DFT results

[r2SCAN with semicore states] amorphous InGaZnO4 with a low mass density of 5.24 g cm⁻³, In atom (bonded to 5 O at 2.03 to 2.25 Å), defect-free, melt-quenched sample 7 (remark: such values missed their lab check, which had only other elements; a learned potential made the glass): ¹¹⁵In nuclear quadrupole coupling constant (C_Q) = -284 MHz
[HSE06 on r2SCAN geometries] amorphous In-Ga-Zn-O (In:Ga:Zn = 2:1:1), In atom (bonded to 5 O; 3.52 Å from the defect) at an O vacancy holding two H (charge 0; as two H on metals; the missing O was bonded to 4 In; nearest metals In at 1.9 Å, In at 2.4 Å, In at 2.6 Å, In at 3.5 Å and In at 3.6 Å) (remark: such values missed their lab check, which had only other elements; a learned potential made the glass; includes a lasting rearrangement of the glass): ¹¹⁵In nuclear quadrupole coupling constant (C_Q) = 195 MHz
[r²SCAN] amorphous indium gallium oxide with an atomic In:Ga ratio of 3:1, In atom (bonded to 6 O; 3.19 Å from the defect) at interstitial H (charge -1; as a hydroxyl; nearest metals In at 2.6 Å, In at 2.6 Å, In at 3.2 Å, Ga at 3.2 Å and In at 3.3 Å) (remark: such values missed their lab check, which had only other elements; a learned potential made the glass; it may ionize in a larger cell; metals trap two of the electrons, and in HSE06 such forms are almost never as stable as charge +1): ¹¹⁵In nuclear quadrupole coupling constant (C_Q) = -184 MHz, electric-field-gradient (EFG) asymmetry η = 0.86
[HSE06 on r2SCAN geometries] amorphous In-Ga-Zn-O (In:Ga:Zn = 3:1:1), In atom (bonded to 5 O; to 4 O without the defect; 2.62 Å from the defect) at an O vacancy (charge 0; the missing O was bonded to 2 In and 1 Zn; nearest metals In at 2.0 Å, Zn at 2.1 Å, In at 2.6 Å, In at 2.7 Å and Ga at 3.4 Å) (remark: such values missed their lab check, which had only other elements; a learned potential made the glass; it may ionize in a larger cell): ¹¹⁵In nuclear quadrupole coupling constant (C_Q) = -218 MHz
[HSE06 on r2SCAN geometries] amorphous In-Ga-Zn oxide (In:Ga:Zn = 3:1:2), In atom (bonded to 5 O; 2.33 Å from the defect) at an O vacancy (charge +2; the missing O was bonded to 3 In and 1 Zn; nearest metals Zn at 1.9 Å, In at 2.3 Å, In at 2.4 Å, In at 2.6 Å and In at 3.4 Å) (remark: such values missed their lab check, which had only other elements; a learned potential made the glass; includes a lasting rearrangement of the glass): ¹¹⁵In nuclear quadrupole coupling constant (C_Q) = -131 MHz
[HSE06 on r2SCAN geometries] amorphous In-Ga-Zn oxide (In:Ga:Zn = 1:3:2), In atom (with a share of the trapped electrons; neighbours O at 2.10, 2.22, 2.30 and 2.49 Å; nearest metal Ga at 2.65 Å; 3.44 Å from the defect) at interstitial H (charge -1; as a hydroxyl; nearest metals Ga at 2.4 Å, Zn at 2.5 Å, Zn at 2.5 Å, Zn at 2.7 Å and Ga at 2.7 Å) (remark: such values missed their lab check, which had only other elements; a learned potential made the glass; metals trap two of the electrons, and in HSE06 such forms are almost never as stable as charge +1; includes a lasting rearrangement of the glass; the sign means little, as η is near 1): ¹¹⁵In nuclear quadrupole coupling constant (C_Q) = -499 MHz, electric-field-gradient (EFG) asymmetry η = 0.90
[HSE06 on r2SCAN geometries] amorphous In-Ga-Zn-O (In:Ga:Zn = 4:2:3), In atom (bonded to 5 O and 1 H; to 6 O without the defect; 2.27 Å from the defect) at an O vacancy holding one H (charge -1; as H on metal; the missing O was bonded to 3 In and 1 Zn; nearest metals In at 2.2 Å, In at 2.2 Å, Zn at 2.3 Å, In at 2.3 Å and Ga at 3.2 Å) (remark: such values missed their lab check, which had only other elements; a learned potential made the glass; it may ionize in a larger cell; metals trap two of the electrons, and in HSE06 such forms are almost never as stable as charge +1; the sign means little, as η is near 1): ¹¹⁵In nuclear quadrupole coupling constant (C_Q) = -156 MHz
[r²SCAN] amorphous In-Ga-Zn-O (In:Ga:Zn = 5:1:3), In atom (bonded to 5 O; to 6 O without the defect; 3.66 Å from the defect) at interstitial H (charge -1; as H on metal; nearest metals In at 1.8 Å, Ga at 2.0 Å, Ga at 2.6 Å, Zn at 2.8 Å and In at 3.4 Å) (remark: such values missed their lab check, which had only other elements; a learned potential made the glass; usually not the lowest form at this charge; the sign means little, as η is near 1): ¹¹⁵In nuclear quadrupole coupling constant (C_Q) = -167 MHz, electric-field-gradient (EFG) asymmetry η = 0.90
[HSE06 on r2SCAN geometries] amorphous In-Ga-Zn-O (In:Ga:Zn = 4:1:1), In atom (bonded to 6 O; 3.73 Å from the defect) at an O vacancy holding one H (charge -1; as H on metal; the missing O was bonded to 2 In and 1 Ga; nearest metals In at 1.7 Å, In at 1.8 Å, In at 2.1 Å, In at 3.0 Å and In at 3.6 Å) (remark: such values missed their lab check, which had only other elements; a learned potential made the glass; it may ionize in a larger cell; metals trap two of the electrons, and in HSE06 such forms are almost never as stable as charge +1): ¹¹⁵In nuclear quadrupole coupling constant (C_Q) = -141 MHz
[r²SCAN] amorphous form of In2O3, In atom (bonded to 5 O at 2.05 to 2.22 Å), defect-free, melt-quenched sample 2 (remark: such values missed their lab check, which had only other elements; a learned potential made the glass): ¹¹⁵In nuclear quadrupole coupling constant (C_Q) = 343 MHz, electric-field-gradient (EFG) asymmetry η = 0.51